DFT results

compound  symmetry  theory  result  expt.
Al2Zr5N7  P3m1, No. 156  DFT-r2SCAN  density 6.13 g/cm³; cohesive energy 6.67 eV/atom; states at Fermi level 0.246 per eV per atom  -
HfFe  Pm-3m, No. 221  DFT-r2SCAN  volume 15.3 Å³ per atom  -
BaGe2PN5  P212121  r²SCAN+rVV10  shear modulus 76 GPa; Young's modulus 177 GPa  -
CuCo2AuO4  P-6m2, No. 187  r²SCAN+U  volume 10.4 Å³ per atom  -
VFeCoBe  F-43m, No. 216  DFT-r2SCAN  net magnetic moment 0.00 μB per atom  -
CaSO4  P41212  r²SCAN+rVV10  density 3.01 g/cm³; cohesive energy 5.19 eV/atom  CaSO4 (Cmcm): cohesive energy = 2887.8 kJ/mol (298 K, standard enthalpy of atomisation); CaSO4 (anhydrite, Cmcm): density = 2.98 g/cm³ (from specific gravity)
Ag3Cu3Ta2Te8  R3m, No. 160  DFT-r2SCAN  net magnetic moment 0.00 μB per atom  -
magnesium tin nitride  P-4m2, No. 115  r²SCAN+rVV10  density 5.15 g/cm³; energy above competing phases 29 meV/atom; cohesive energy 4.24 eV/atom  -